Calculated properties

When 3C-SiC (space group F-43m) with 1.56% of the C atoms replaced by Tl (7.6×10²⁰ cm⁻³) (periodic dopants in the neutral charge state, lattice vectors of the r2SCAN-relaxed undoped host, spin-orbit effects omitted) is calculated with LAK on r²SCAN geometries (remark: not checked against measurements), the calculated mean energy of the lowest minority-spin impurity band in the gap (above the valence band edge) is 1.68 eV, the calculated bottom of the lowest minority-spin impurity band in the gap (above the valence band edge) is 1.54 eV, the calculated top of the lowest minority-spin impurity band in the gap (above the valence band edge) is 1.97 eV, the filling of the lowest minority-spin impurity band in the gap is 99 %, the share on Tl of the lowest minority-spin impurity band in the gap is 30 % and the share on Tl's neighbors of the lowest minority-spin impurity band in the gap is 27 %.
We ran r²SCAN on an O atom (bonded to 4 Zn; 3.49 Å from the defect) at interstitial H (charge -1; as a hydroxyl; nearest metals Zn at 2.5 Å, Zn at 2.6 Å, Zn at 2.7 Å, Zn at 2.7 Å and In at 2.9 Å) in indium zinc oxide (amorphous, 1 In per 3 Zn) (remark: not checked against measurements; a learned potential made the glass; it may ionize in a larger cell; metals trap two of the electrons, and in HSE06 such forms are almost never as stable as charge +1; includes a lasting rearrangement of the glass; without the cell's charged background, about 0.2 eV higher per unit of positive charge; with the core hole its sign may differ) and found that its initial-state O 1s binding-energy shift (relative to its element's mean in the defect-free film) is -0.01 eV and its initial-state O 1s binding-energy shift (relative to the same atom without the defect) is -0.22 eV.
When an In atom (bonded to 5 O; to 6 O without the defect; 2.53 Å from the defect) at an O vacancy holding one H (charge -1; as H on metal; the missing O was bonded to 3 In and 1 Zn; nearest metals In at 1.7 Å, Zn at 1.7 Å, In at 2.1 Å, In at 2.5 Å and Ga at 3.6 Å) in amorphous InGaZnO4 is calculated with LAK on r²SCAN geometries (remark: such values missed their lab check, which had only other elements; a learned potential made the glass; it may ionize in a larger cell; metals trap two of the electrons, and in HSE06 such forms are almost never as stable as charge +1), the quadrupole coupling C_Q of ¹¹⁵In is 144 MHz.
When vacancy-mediated migration of beryllium in NbAl3 (space group I4/mmm) (replacing aluminum, with an aluminum-site vacancy as its partner) is calculated with r²SCAN (remark: this method missed its lab check), the activation energy of diffusion at a fixed vacancy concentration is 1.37 eV.
When (In, V) co-doped TiO2 in the α-PbO2 structure (1 In and 1 V on Ti sites per 16 f.u.) (most favorable arrangement found, no external stress) is calculated with PBEsol (remark: the same calculation in r2SCAN+rVV10 missed its lab check; these methods wrongly put other TiO2 phases below rutile; the α-PbO2-type cell's phonons weren't tested), the energy relative to the rutile phase is -31.9 meV per formula unit.
When the Sc_Ga–Zn_Ga pair in GaN (charge 0, spin 1/2, about Cs symmetry, nucleus: Ga with 4 N at 1.91 to 1.95 Å, 3.82 Å from the atom with the most spin, mean of 2 alike) is calculated with PBEsol on HSE06 geometries (remark: the isotropic part lacks core polarization), the isotropic ⁶⁹Ga hyperfine coupling a is -14.0 MHz and the axial ⁶⁹Ga hyperfine coupling b (A∥ = a + 2b) is -0.61 MHz.
When the reaction Ru(cymene)(tmm)* + O* → Ru(CH2C(CH)CH2)(cymene)* + OH* on Ru(0001) precovered with 7.5 O per nm² (1.59 nm² cell, cymene: p-cymene, tmm: trimethylenemethane) is calculated with optB88-vdW//rev-vdW-DF2 (remark: the same calculation in rev-vdW-DF2 missed its lab check on clean surfaces' barriers), the activation barrier from the separately adsorbed reactants is 0.89 eV.
When AlP (space group F-43m) (under uniaxial tension along [100], all other stress components relaxed) is calculated with r²SCAN, the transverse strain (perpendicular to the load and to [010], at 15% tensile strain) is -3.7 %, the transverse strain (perpendicular to the load and to [010], at 17.5% tensile strain) is -4.1 %, the transverse strain (perpendicular to the load and to [010], at 20% tensile strain) is -4.4 %, the transverse strain (perpendicular to the load and to [010], at 22.5% tensile strain) is -4.7 %, the transverse strain (perpendicular to the load and to [010], at 25% tensile strain) is -4.8 % and the transverse strain (perpendicular to the load and to [010], at 27.5% tensile strain) is -4.9 %.
When the Mg_Hf defect in monoclinic HfO2 (space group P21/c) (defect charge of -2) is calculated with r²SCAN + T-matrix (remark: not checked against measurements; the defect's scattering is probably a little low; a charged defect's resonance can depend on the cell's size; the host's anharmonic force constants fit less well than usual), the lowest resonant phonon-scattering frequency (sharp or broad, from the scattering phase shifts) is 4.6 THz.
When the Mn_Ga defect in beta-Ga2O3 (octahedral Ga site, charge state +1, 3 unpaired electrons, no free-carrier scattering, 1×10²⁰ cm⁻³, direction-averaged) is calculated with HSE06 (partly with r²SCAN force constants) + T-matrix and Boltzmann transport (remark: the same calculation in r2SCAN missed its lab check on dopants that give free carriers; the defect's scattering is probably a little low; leaves out scattering by the defect's spin or reorientation), the lattice thermal conductivity at 300 K (free paths limited by boundaries to 20 nm) is 5.38 W/(m K), the lattice thermal conductivity at 300 K (free paths limited by boundaries to 100 nm) is 8.58 W/(m K) and the lattice thermal conductivity at 300 K (free paths limited by boundaries to 1000 nm) is 12.9 W/(m K).
We ran PBEsol on GaSb (space group F-43m) (pure shear stress on the (111) plane in the [-1-12] direction) (remark: the same calculation in r2SCAN missed its lab check) and found that its ideal shear strength (first peak of the true stress) is 5.59 GPa.
When the aqueous species Cr(C3H3O4)(H2O)4²⁺ (octahedral, quartet, ligand bound by 2 carboxyl O, protonated at carboxyl O; ligand, in any protonation state: malonate) is calculated with ωB97M-V/SMD//B3LYP-D4 with no outer waters, the HOMO energy is -10.810 eV, the LUMO energy (may be a diffuse state) is -0.222 eV, the continuum solvation energy is -1004.2 kJ/mol and the dipole moment (about the center of mass) is 20.83 D.